| Crystal | System | Method | Remark | Result |
|---|---|---|---|---|
| a-Ga-Zn-O (cation ratio Ga:Zn = 5:1) | O atom (bonded to 2 Ga; 1.71 Å from the defect) at interstitial H (charge +1; as a hydroxyl; nearest metals Ga at 2.3 Å, Ga at 2.3 Å, Ga at 2.5 Å, Ga at 3.3 Å and Ga at 3.3 Å) | LAK on r2SCAN geometries | such values missed their lab check; a learned potential made the glass | quadrupole coupling C_Q of ¹⁷O -4.17 MHz |
| amorphous mixed oxide of indium, gallium and zinc in the atomic proportions 1:2:1 | O atom (bonded to 1 In and 2 Ga; 2.71 Å from the defect) at an O vacancy holding one H (charge -1; as H on metal; the missing O was bonded to 1 In and 2 Ga; nearest metals Ga at 1.7 Å, Ga at 2.1 Å, Ga at 2.5 Å, In at 3.2 Å and In at 3.4 Å) | LAK on r2SCAN geometries | such values missed their lab check; a learned potential made the glass; metals trap two of the electrons, and in HSE06 such forms are almost never as stable as charge +1; includes a lasting rearrangement of the glass | quadrupole coupling C_Q of ¹⁷O 5.27 MHz |
| amorphous In-Ga-Zn oxide (In:Ga:Zn = 1:3:2) | O atom (bonded to 1 In, 2 Ga and 1 Zn; 3.83 Å from the defect) at an O vacancy with one H 3.9 Å away (charge -1; as H on metal; the missing O was bonded to 1 Ga and 3 Zn; the metals nearest to the vacant site are Ga at 1.6 Å, Zn at 1.6 Å, Ga at 2.0 Å, Ga at 3.2 Å and Ga at 3.3 Å) | HSE06 on r2SCAN geometries | such values missed their lab check; a learned potential made the glass; it may ionize in a larger cell; metals trap two of the electrons, and in HSE06 such forms are almost never as stable as charge +1 | quadrupole coupling C_Q of ¹⁷O 3.77 MHz |
| amorphous mixed oxide of indium, gallium and zinc in the atomic proportions 10:1:1 | O atom (neighbours Ga at 1.85 Å (which has 4 O), Zn at 2.07 Å (5 O), In at 2.12 Å (4 O); 3.01 Å from the defect) at an O vacancy (charge 0; the missing O was bonded to 3 In and 1 Ga; nearest metals Ga at 1.7 Å, In at 1.9 Å, In at 2.4 Å, In at 2.9 Å and In at 3.5 Å) | HSE06 on r2SCAN geometries | such values missed their lab check; a learned potential made the glass | quadrupole coupling C_Q of ¹⁷O -4.16 MHz; field-gradient asymmetry η 0.85 |
| amorphous mixed oxide of indium, gallium and zinc in the atomic proportions 3:2:1 | O atom (bonded to 3 In and 1 Ga; 2.71 Å from the defect) at an O vacancy holding one H (charge +1; as H on metal; the missing O was bonded to 2 In and 1 Ga; nearest metals In at 1.9 Å, In at 2.1 Å, Ga at 2.7 Å, Ga at 3.1 Å and Ga at 3.4 Å) | LAK on r2SCAN geometries | such values missed their lab check; a learned potential made the glass; the sign means little, as η is near 1 | quadrupole coupling C_Q of ¹⁷O -1.13 MHz |
| amorphous In-Zn oxide (In:Zn = 1:2) | O atom (bonded to 3 In and 1 Zn; 3.22 Å from the defect) at an O vacancy with two H 4.3 Å away (charge 0; as two H on metals; the missing O was bonded to 4 In; the metals nearest to the vacant site are In at 2.2 Å, In at 2.7 Å, In at 2.7 Å, In at 2.9 Å and Zn at 3.0 Å) | LAK on r2SCAN geometries | such values missed their lab check; a learned potential made the glass; includes a lasting rearrangement of the glass | quadrupole coupling C_Q of ¹⁷O 2.04 MHz |
| amorphous In-Ga-Zn oxide (In:Ga:Zn = 2:3:1) | O atom (bonded to 2 Ga and 2 Zn; to 2 Ga and 1 Zn without the defect; 2.26 Å from the defect) at an O vacancy with one H 3.0 Å away (charge -1; as H on metal; the missing O was bonded to 2 Ga and 1 Zn; the metals nearest to the vacant site are Zn at 1.8 Å, In at 2.0 Å, In at 2.5 Å, Ga at 3.3 Å and Ga at 3.5 Å) | LAK on r2SCAN geometries | such values missed their lab check; a learned potential made the glass; metals trap two of the electrons, and in HSE06 such forms are almost never as stable as charge +1; includes a lasting rearrangement of the glass | quadrupole coupling C_Q of ¹⁷O -1.23 MHz |
| a-In-Ga-O (cation ratio In:Ga = 1:2) | O atom (bonded to 3 Ga; to 4 Ga without the defect; 2.91 Å from the defect) at interstitial H (charge -1; as a hydroxyl; nearest metals Ga at 2.4 Å, In at 2.6 Å, Ga at 2.7 Å, Ga at 2.8 Å and Ga at 3.1 Å) | LAK on r2SCAN geometries | such values missed their lab check; a learned potential made the glass; metals trap two of the electrons, and in HSE06 such forms are almost never as stable as charge +1; includes a lasting rearrangement of the glass | quadrupole coupling C_Q of ¹⁷O 4.60 MHz |
| amorphous mixed oxide of indium, gallium and zinc in the atomic proportions 3:1:1 | O atom (bonded to 3 In and 1 Zn; 3.56 Å from the defect) at interstitial H (charge -1; as a hydroxyl; nearest metals Zn at 2.5 Å, In at 2.6 Å, In at 2.6 Å, Ga at 2.6 Å and In at 2.9 Å) | LAK on r2SCAN geometries | such values missed their lab check; a learned potential made the glass; metals trap two of the electrons, and in HSE06 such forms are almost never as stable as charge +1; includes a lasting rearrangement of the glass | quadrupole coupling C_Q of ¹⁷O 1.57 MHz |
| amorphous mixed oxide of indium, gallium and zinc in the atomic proportions 2:1:1 | O atom (neighbours Ga at 1.82 Å (which has 4 O), Zn at 2.08 Å (4 O), Zn at 2.09 Å (4 O), In at 2.26 Å (4 O); 2.1 Å from the defect) at an O vacancy (charge 0; the missing O was bonded to 1 In and 2 Ga; nearest metals In at 1.6 Å, Ga at 1.7 Å, Ga at 2.2 Å, Zn at 3.4 Å and Zn at 3.5 Å) | DFT (r2SCAN) | such values missed their lab check; a learned potential made the glass | quadrupole coupling C_Q of ¹⁷O 2.51 MHz; field-gradient asymmetry η 0.71 |
| amorphous mixed oxide of indium, gallium and zinc in the atomic proportions 1:4:1 | O atom (bonded to 2 In and 1 Ga; 2.29 Å from the defect) at interstitial H (charge -1; as a hydroxyl; nearest metals Ga at 2.5 Å, Ga at 2.7 Å, In at 2.7 Å, In at 2.7 Å and Zn at 2.8 Å) | DFT (r2SCAN) | such values missed their lab check; a learned potential made the glass; metals trap two of the electrons, and in HSE06 such forms are almost never as stable as charge +1; includes a lasting rearrangement of the glass | quadrupole coupling C_Q of ¹⁷O 5.66 MHz; field-gradient asymmetry η 0.57 |
| a-In-Zn-O (cation ratio In:Zn = 5:1) | O atom (bonded to 4 In at 2.07 to 2.38 Å), defect-free, quenched sample 4 | HSE06 on r2SCAN geometries | such values missed their lab check; a learned potential made the glass | quadrupole coupling C_Q of ¹⁷O 2.92 MHz |
| amorphous InGaZnO4 of low density (5.24 g/cm³) | O atom (bonded to 4 In; 3.98 Å from the defect) at an O vacancy with one H 2.5 Å away (charge -1; as H on metal; the missing O was bonded to 2 In and 2 Zn; the metals nearest to the vacant site are In at 1.7 Å, Zn at 1.8 Å, In at 2.1 Å, Zn at 2.3 Å and Ga at 3.4 Å) | HSE06 on r2SCAN geometries | such values missed their lab check; a learned potential made the glass; it may ionize in a larger cell; metals trap two of the electrons, and in HSE06 such forms are almost never as stable as charge +1 | quadrupole coupling C_Q of ¹⁷O -2.46 MHz |
| a-In-Ga-O (cation ratio In:Ga = 1:1) | O atom (bonded to 2 In and 2 Ga; 2.96 Å from the defect) at interstitial H (charge -1; as H on metal; nearest metals In at 1.8 Å, In at 2.2 Å, In at 2.5 Å, Ga at 3.0 Å and Ga at 3.2 Å) | LAK on r2SCAN geometries | such values missed their lab check; a learned potential made the glass; usually not the lowest form at this charge | quadrupole coupling C_Q of ¹⁷O 2.79 MHz |
| a-In-Zn-O (cation ratio In:Zn = 1:1) | O atom (bonded to 3 In and 1 Zn; 3.87 Å from the defect) at an O vacancy (charge 0; the missing O was bonded to 1 In and 2 Zn; nearest metals Zn at 1.4 Å, Zn at 1.7 Å, In at 1.9 Å, Zn at 3.4 Å and Zn at 3.5 Å) | HSE06 on r2SCAN geometries | such values missed their lab check; a learned potential made the glass | quadrupole coupling C_Q of ¹⁷O -2.81 MHz |
| amorphous Ga-Zn oxide (Ga:Zn = 2:1) | O atom (bonded to 2 Ga and 1 Zn; 3.30 Å from the defect) at an O vacancy (charge 0; the missing O was bonded to 2 Ga and 2 Zn; nearest metals Zn at 2.1 Å, Ga at 2.2 Å, Ga at 2.2 Å, Zn at 2.3 Å and Ga at 3.5 Å) | HSE06 on r2SCAN geometries | such values missed their lab check; a learned potential made the glass | quadrupole coupling C_Q of ¹⁷O 4.77 MHz |
| amorphous form of In2O3 | O atom (bonded to 3 In at 2.08 to 2.17 Å), defect-free, quenched sample 7 | DFT (r2SCAN) | such values missed their lab check; a learned potential made the glass | quadrupole coupling C_Q of ¹⁷O 5.48 MHz; field-gradient asymmetry η 0.33 |
| amorphous mixed oxide of indium, gallium and zinc in the atomic proportions 2:1:2 | O atom (bonded to 2 Ga and 2 Zn; to 1 In, 1 Ga and 2 Zn without the defect; 2.49 Å from the defect) at an O vacancy (charge 0; the missing O was bonded to 2 Ga and 1 Zn; nearest metals Ga at 1.3 Å, Zn at 1.9 Å, Ga at 2.7 Å, Zn at 2.8 Å and In at 3.4 Å) | HSE06 on r2SCAN geometries | such values missed their lab check; a learned potential made the glass; includes a lasting rearrangement of the glass | quadrupole coupling C_Q of ¹⁷O 3.75 MHz |
| amorphous In-Ga oxide (In:Ga = 1:5) | O atom (bonded to 3 Ga; 3.96 Å from the defect) at interstitial H (charge -1; as a hydroxyl; nearest metals Ga at 2.3 Å, Ga at 2.5 Å, Ga at 2.6 Å, Ga at 2.7 Å and Ga at 2.7 Å) | DFT (r2SCAN) | such values missed their lab check; a learned potential made the glass; metals trap two of the electrons, and in HSE06 such forms are almost never as stable as charge +1; includes a lasting rearrangement of the glass | quadrupole coupling C_Q of ¹⁷O 2.86 MHz; field-gradient asymmetry η 0.62 |
| a-Ga-Zn-O (cation ratio Ga:Zn = 1:1) | O atom (bonded to 1 Ga and 2 Zn; 3.21 Å from the defect) at interstitial H (charge -1; as H on metal; nearest metals Ga at 1.6 Å, Zn at 1.7 Å, Zn at 2.7 Å, Ga at 2.7 Å and Ga at 3.2 Å) | DFT (r2SCAN) | such values missed their lab check; a learned potential made the glass; usually not the lowest form at this charge; includes a lasting rearrangement of the glass | quadrupole coupling C_Q of ¹⁷O 5.59 MHz; field-gradient asymmetry η 0.49 |
| amorphous mixed oxide of indium, gallium and zinc in the atomic proportions 5:1:6 | O atom (bonded to 1 In, 1 Ga and 2 Zn; 3.52 Å from the defect) at interstitial H (charge -1; as a hydroxyl; nearest metals In at 2.7 Å, Zn at 2.7 Å, Ga at 2.8 Å, Zn at 2.8 Å and Zn at 3.3 Å) | LAK on r2SCAN geometries | such values missed their lab check; a learned potential made the glass; it may ionize in a larger cell; metals trap two of the electrons, and in HSE06 such forms are almost never as stable as charge +1 | quadrupole coupling C_Q of ¹⁷O -1.96 MHz |
| amorphous mixed oxide of indium, gallium and zinc in the atomic proportions 2:1:3 | O atom (bonded to 2 Ga and 1 Zn; 2.98 Å from the defect) at interstitial H (charge +1; as a hydroxyl; nearest metals In at 2.7 Å, In at 2.8 Å, Zn at 2.8 Å, Zn at 2.8 Å and Ga at 3.1 Å) | LAK on r2SCAN geometries | such values missed their lab check; a learned potential made the glass; includes a lasting rearrangement of the glass | quadrupole coupling C_Q of ¹⁷O 4.45 MHz |
| amorphous In-Zn oxide (In:Zn = 1:3) | O atom (bonded to 1 In and 4 Zn; 3.30 Å from the defect) at an O vacancy with one H 2.2 Å away (charge -1; as H on metal; the missing O was bonded to 1 In and 3 Zn; the metals nearest to the vacant site are Zn at 1.6 Å, In at 1.9 Å, Zn at 2.1 Å, Zn at 2.2 Å and Zn at 3.2 Å) | HSE06 on r2SCAN geometries | such values missed their lab check; a learned potential made the glass; the structure isn't a minimum in HSE06; it may ionize in a larger cell; metals trap two of the electrons, and in HSE06 such forms are almost never as stable as charge +1 | quadrupole coupling C_Q of ¹⁷O 1.92 MHz |
| amorphous form of Ga2O3 | O atom (bonded to 3 Ga at 1.85 to 2.04 Å), defect-free, quenched sample 8 | HSE06 on r2SCAN geometries | such values missed their lab check; a learned potential made the glass | quadrupole coupling C_Q of ¹⁷O 5.84 MHz |
| amorphous mixed oxide of indium, gallium and zinc in the atomic proportions 1:3:6 | O atom (bonded to 2 Ga and 1 Zn at 1.84 to 2.01 Å), defect-free, quenched sample 5 | DFT (r2SCAN) | such values missed their lab check; a learned potential made the glass | quadrupole coupling C_Q of ¹⁷O 5.43 MHz; field-gradient asymmetry η 0.76 |
| a-Ga-Zn-O (cation ratio Ga:Zn = 1:5) | O atom (bonded to 1 Ga and 3 Zn; 3.86 Å from the defect) at an O vacancy holding two H (charge 0; as two H on metals; the missing O was bonded to 1 Ga and 3 Zn; nearest metals Zn at 1.6 Å, Ga at 2.0 Å, Zn at 2.2 Å, Zn at 2.3 Å and Ga at 3.3 Å) | DFT (r2SCAN) | such values missed their lab check; a learned potential made the glass; the sign means little, as η is near 1 | quadrupole coupling C_Q of ¹⁷O -2.58 MHz; field-gradient asymmetry η 0.91 |
| amorphous In-Ga oxide (In:Ga = 2:1) | O atom (bonded to 4 In; 3.12 Å from the defect) at an O vacancy holding one H (charge +1; as H on metal; the missing O was bonded to 2 In and 1 Ga; nearest metals In at 1.9 Å, Ga at 2.0 Å, In at 2.5 Å, In at 3.4 Å and In at 3.4 Å) | LAK on r2SCAN geometries | such values missed their lab check; a learned potential made the glass; the sign means little, as η is near 1 | quadrupole coupling C_Q of ¹⁷O -1.68 MHz |